Li2Mg2Si3Te3Se6 (space group P1) by HSE06 -> calculated band gap 2.2 eV
W2TeSe3 (space group P63/mmc) by G0W0 with spin-orbit coupling -> calculated band gap 1.3 eV
V2O3(SO4)2 (space group C2), no spin by r2SCAN+rVV10 -> calculated band gap 1.4 eV
BaMn4O8 (space group I4/m) by r²SCAN -> bulk modulus 176 GPa
Zn5SeS4 (space group I-4m2) by r²SCAN -> density-of-states mass of the electrons 0.18 mₑ, density-of-states mass of the holes 1.79 mₑ, electrons' least distance to the next band, among the states near their edge 1.11 eV, electron mass in the lightest direction 0.19 mₑ, electron mass in the heaviest direction 0.19 mₑ, distance from the electrons' edge to the other spin's 0.00 eV
WCrSn (space group I4/mmm) by r²SCAN -> largest atomic moment 1.56 μB, magnetisation 0.00 T, size of the spin polarisation at Fermi level 0.00 %, lead of parallel spins over the best other order -59.6 meV per magnetic atom
SrLaHf2N4 (space group R-3m), (01-15) surface by r²SCAN -> work function 1.7 eV
La2ScPdGa (space group Cmmm) by r²SCAN -> net magnetic moment 0.0 μB/atom
ZrSiSe (space group P4/nmm), (001) surface by r²SCAN -> surface energy 0.1 J/m2
CaYNi2Ga2 (space group P4mm) by PBEsol -> net magnetic moment 0.0 μB/atom
Ni6TiO8 (space group Cmcm), (100) surface by r²SCAN -> surface energy 1.7 J/m2
Lu3Bi5O12 (space group P212121) by r2SCAN+U -> volume 16 Å³/atom
FeTiN2 (space group R3m), (01-12) surface, slab: large by r²SCAN -> adsorption energy of F by r2SCAN -1.18 eV
Cu2Ti5O11 (space group P-1), (100) surface, on: cation by r2SCAN+U -> adsorption energy of CO on a metal or metalloid ion -1.43 eV, adsorption energy of H2O on a metal or metalloid ion -0.93 eV, adsorption energy of CO on a metal or metalloid ion less that of H2O -0.50 eV
GaVO3 (space group P63/mmc) by r2SCAN+U -> calculated least direct gap 1.34 eV
CdZnBe3S5 (space group P1) by r2SCAN+rVV10 -> shear modulus 45 GPa, Young's modulus 115 GPa
Co3Ga (space group P63/mmc), (11-20) surface by r²SCAN -> work function 4.5 eV
PtIn (space group C2/m) by r²SCAN -> volume 19 Å³/atom
Ca3SiO (space group Pm-3m), (211) surface by r²SCAN -> surface energy 1.1 J/m2
Hf2ZrO6 (space group P21/c), (11-3) surface, against: InP by HSE06, as a correction to r2SCAN -> ionisation energy by HSE06 7.89 eV, electron affinity by HSE06 2.45 eV
TaW2Pt (space group P4/nmm), (001) surface by r²SCAN -> adsorption energy of whole H2O in r2SCAN -0.57 eV
Ba8Sr8Ca7GdMo8O47N (space group P1) by r²SCAN -> bulk modulus 121 GPa
Au2ScInO4 (space group R-3m), (10-17) surface by r2SCAN+rVV10 -> surface energy 1.2 J/m2
TaO(AsO4) (space group C2/c) by an optimally tuned hybrid with spin-orbit coupling -> calculated band gap 6.0 eV